DFT results

According to DFT-PBEsol, a (110) film of TiW2Mn (about 9 Å thick, with Zr for the outermost Ti) (remark: doubtful) has a magnetic moment of 0.20 Bohr magnetons per atom.